DFT results

r2SCAN+SOC predicts that monoclinic In<sub>2</sub>BNAs<sub>2</sub> (Cm) (at the lattice parameters of In<sub>2</sub>BNP<sub>2</sub>) has a calculated band gap of 0.00 eV.

HISS gives trigonal LiPt<sub>2</sub>Au<sub>9</sub> (P-3m1) a volume per atom of 16.8 Å^3/atom.

PET-MAD-S 1.6 (machine-learned potential) gives AlPt2Zn2Ga2 (R-3m) a min. optical phonon freq. at Γ (imag. as negative) of 22.25 cm^-1.

GGA-PBEsol gives orthorhombic Si<sub>2</sub>CGe (Fmm2) an average DOS within approximately ±0.4 eV of the Fermi level of 0.102 states/eV per atom.